PBEsol gives Sb diffusing interstitially in zinc blende gallium phosphide (path: the lowest for long-range travel, charge +1) (remark: a rival form or path lies close; not checked against measurements) a lowest eigenvalue of the saddle-point elastic dipole tensor relative to the orientation-averaged ground state (positive for lattice expansion) of -9.4 eV, a middle eigenvalue of ΔP = P_saddle − ⟨P_ground state⟩, with ⟨ ⟩ the average over orientations (positive for lattice expansion) of -3.5 eV and a maximum eigenvalue of the elastic dipole difference P_saddle − ⟨P_gs⟩, with ⟨ ⟩ the average over orientations (positive = expansive) of 6.2 eV.
r2SCAN gives Ni diffusing interstitially in c-boron nitride (path: the lowest for long-range travel, charge +2) (remark: a rival form or path lies close; not checked against measurements) a lowest eigenvalue of the saddle-point elastic dipole tensor relative to the orientation-averaged ground state (positive for lattice expansion) of -13.6 eV, a middle eigenvalue of ΔP = P_saddle − ⟨P_ground state⟩, with ⟨ ⟩ the average over orientations (positive for lattice expansion) of 6.9 eV and a maximum eigenvalue of the elastic dipole difference P_saddle − ⟨P_gs⟩, with ⟨ ⟩ the average over orientations (positive = expansive) of 19.0 eV.
RPBE predicts that vacancy-mediated vanadium diffusion on the Ag sublattice in 3C-silver (path: the lowest for long-range travel) (remark: a rival form or path lies close; the same calculation in PBEsol missed its lab check) has a lowest eigenvalue of the saddle-point elastic dipole tensor relative to the orientation-averaged ground state (positive for lattice expansion) of -1.2 eV, a middle eigenvalue of ΔP = P_saddle − ⟨P_ground state⟩, with ⟨ ⟩ the average over orientations (positive for lattice expansion) of 0.2 eV and a maximum eigenvalue of the elastic dipole difference P_saddle − ⟨P_gs⟩, with ⟨ ⟩ the average over orientations (positive = expansive) of 4.5 eV.
r2SCAN gives Cl diffusing interstitially in zinc blende ZnS (path: the lowest for long-range travel, charge +1) (remark: a rival form or path lies close; not checked against measurements) a lowest eigenvalue of the saddle-point elastic dipole tensor relative to the orientation-averaged ground state (positive for lattice expansion) of -2.2 eV, a middle eigenvalue of ΔP = P_saddle − ⟨P_ground state⟩, with ⟨ ⟩ the average over orientations (positive for lattice expansion) of -1.6 eV and a maximum eigenvalue of the elastic dipole difference P_saddle − ⟨P_gs⟩, with ⟨ ⟩ the average over orientations (positive = expansive) of 2.3 eV.
HSE06 predicts that Mn diffusing interstitially in zircon-type hafnium silicate (path: the lowest for long-range travel along one line, charge +3) (remark: the supercell may bias an open shell's anisotropy; not checked against measurements) has a lowest eigenvalue of the saddle-point elastic dipole tensor relative to the orientation-averaged ground state (positive for lattice expansion) of -2.8 eV, a middle eigenvalue of ΔP = P_saddle − ⟨P_ground state⟩, with ⟨ ⟩ the average over orientations (positive for lattice expansion) of 1.3 eV and a maximum eigenvalue of the elastic dipole difference P_saddle − ⟨P_gs⟩, with ⟨ ⟩ the average over orientations (positive = expansive) of 3.5 eV.
PBEsol predicts that vacancy-mediated vanadium diffusion on the Ta sublattice in alpha-tantalum (path: the lowest for long-range travel) (remark: a rival form or path lies close; this method missed its lab check) has a lowest eigenvalue of the saddle-point elastic dipole tensor relative to the orientation-averaged ground state (positive for lattice expansion) of 0.8 eV, a middle eigenvalue of ΔP = P_saddle − ⟨P_ground state⟩, with ⟨ ⟩ the average over orientations (positive for lattice expansion) of 2.9 eV and a maximum eigenvalue of the elastic dipole difference P_saddle − ⟨P_gs⟩, with ⟨ ⟩ the average over orientations (positive = expansive) of 2.9 eV.
r2SCAN gives Co migration by the interstitial mechanism in cubic BAs (F-43m) (path: the lowest for long-range travel, charge 0) (remark: not checked against measurements) a lowest eigenvalue of the saddle-point elastic dipole tensor relative to the orientation-averaged ground state (positive for lattice expansion) of -1.6 eV, a middle eigenvalue of ΔP = P_saddle − ⟨P_ground state⟩, with ⟨ ⟩ the average over orientations (positive for lattice expansion) of 5.0 eV and a maximum eigenvalue of the elastic dipole difference P_saddle − ⟨P_gs⟩, with ⟨ ⟩ the average over orientations (positive = expansive) of 7.8 eV.
HSE06 predicts that migration of the In_Y–V_Y pair in cubic yttrium oxide (path: the lowest for long-range travel, charge -3) (remark: a rival form or path lies close; not checked against measurements) has a lowest eigenvalue of the saddle-point elastic dipole tensor relative to the orientation-averaged ground state (positive for lattice expansion) of -9.6 eV, a middle eigenvalue of ΔP = P_saddle − ⟨P_ground state⟩, with ⟨ ⟩ the average over orientations (positive for lattice expansion) of -0.2 eV and a maximum eigenvalue of the elastic dipole difference P_saddle − ⟨P_gs⟩, with ⟨ ⟩ the average over orientations (positive = expansive) of 10.3 eV.
HSE06 predicts that S diffusing interstitially in zinc blende aluminum arsenide (F-43m) (path: the lowest for long-range travel, charge 0) (remark: not checked against measurements) has a lowest eigenvalue of the saddle-point elastic dipole tensor relative to the orientation-averaged ground state (positive for lattice expansion) of -4.7 eV, a middle eigenvalue of ΔP = P_saddle − ⟨P_ground state⟩, with ⟨ ⟩ the average over orientations (positive for lattice expansion) of 3.9 eV and a maximum eigenvalue of the elastic dipole difference P_saddle − ⟨P_gs⟩, with ⟨ ⟩ the average over orientations (positive = expansive) of 4.7 eV.
r2SCAN predicts that Li migration by the vacancy mechanism in wurtzite BeO (P63mc) (path: the lowest for long-range travel within one plane, on Be's site, paired with a vacancy of Be, charge -3) (remark: the pair may not be bound; a rival form or path lies close; not checked against measurements) has a lowest eigenvalue of the saddle-point elastic dipole tensor relative to the orientation-averaged ground state (positive for lattice expansion) of -6.2 eV, a middle eigenvalue of ΔP = P_saddle − ⟨P_ground state⟩, with ⟨ ⟩ the average over orientations (positive for lattice expansion) of -1.6 eV and a maximum eigenvalue of the elastic dipole difference P_saddle − ⟨P_gs⟩, with ⟨ ⟩ the average over orientations (positive = expansive) of 5.6 eV.
HSE06 gives migration of the Al_Si–V_Si pair in 3C-silicon carbide (path: the lowest for long-range travel, charge -1) (remark: a change of spin could lower the barrier; the pair may not be bound; not checked against measurements) a lowest eigenvalue of the saddle-point elastic dipole tensor relative to the orientation-averaged ground state (positive for lattice expansion) of 5.9 eV, a middle eigenvalue of ΔP = P_saddle − ⟨P_ground state⟩, with ⟨ ⟩ the average over orientations (positive for lattice expansion) of 12.5 eV and a maximum eigenvalue of the elastic dipole difference P_saddle − ⟨P_gs⟩, with ⟨ ⟩ the average over orientations (positive = expansive) of 31.9 eV.
r2SCAN predicts that vacancy-mediated vanadium diffusion on the W sublattice in α-tungsten (path: the lowest for long-range travel) (remark: a rival form or path lies close; the same calculation in PBEsol missed its lab check) has a lowest eigenvalue of the saddle-point elastic dipole tensor relative to the orientation-averaged ground state (positive for lattice expansion) of -5.4 eV, a middle eigenvalue of ΔP = P_saddle − ⟨P_ground state⟩, with ⟨ ⟩ the average over orientations (positive for lattice expansion) of 4.6 eV and a maximum eigenvalue of the elastic dipole difference P_saddle − ⟨P_gs⟩, with ⟨ ⟩ the average over orientations (positive = expansive) of 4.9 eV.
PBEsol predicts that Pt diffusing interstitially in wurtzite zinc oxide (path: the lowest for long-range travel within one plane, charge 0) (remark: a rival form or path lies close; not checked against measurements) has a lowest eigenvalue of the saddle-point elastic dipole tensor relative to the orientation-averaged ground state (positive for lattice expansion) of -2.9 eV, a middle eigenvalue of ΔP = P_saddle − ⟨P_ground state⟩, with ⟨ ⟩ the average over orientations (positive for lattice expansion) of 0.1 eV and a maximum eigenvalue of the elastic dipole difference P_saddle − ⟨P_gs⟩, with ⟨ ⟩ the average over orientations (positive = expansive) of 2.9 eV.
PBEsol predicts that Ni diffusing interstitially in α-calcium fluoride (path: the lowest for long-range travel, charge 0) (remark: not checked against measurements) has a lowest eigenvalue of the saddle-point elastic dipole tensor relative to the orientation-averaged ground state (positive for lattice expansion) of -7.4 eV, a middle eigenvalue of ΔP = P_saddle − ⟨P_ground state⟩, with ⟨ ⟩ the average over orientations (positive for lattice expansion) of -5.2 eV and a maximum eigenvalue of the elastic dipole difference P_saddle − ⟨P_gs⟩, with ⟨ ⟩ the average over orientations (positive = expansive) of -2.5 eV.
PBEsol gives Be diffusing interstitially in sinoite (disilicon dinitride oxide) (path: the lowest for long-range travel along one line, charge +2) (remark: a rival form or path lies close; not checked against measurements) a lowest eigenvalue of the saddle-point elastic dipole tensor relative to the orientation-averaged ground state (positive for lattice expansion) of -22.6 eV, a middle eigenvalue of ΔP = P_saddle − ⟨P_ground state⟩, with ⟨ ⟩ the average over orientations (positive for lattice expansion) of -15.1 eV and a maximum eigenvalue of the elastic dipole difference P_saddle − ⟨P_gs⟩, with ⟨ ⟩ the average over orientations (positive = expansive) of -8.3 eV.
r2SCAN gives He diffusing interstitially in zinc blende gallium arsenide (F-43m) (path: the lowest for long-range travel, charge 0) (remark: this method missed its lab check) a lowest eigenvalue of the saddle-point elastic dipole tensor relative to the orientation-averaged ground state (positive for lattice expansion) of -2.1 eV, a middle eigenvalue of ΔP = P_saddle − ⟨P_ground state⟩, with ⟨ ⟩ the average over orientations (positive for lattice expansion) of 3.0 eV and a maximum eigenvalue of the elastic dipole difference P_saddle − ⟨P_gs⟩, with ⟨ ⟩ the average over orientations (positive = expansive) of 3.0 eV.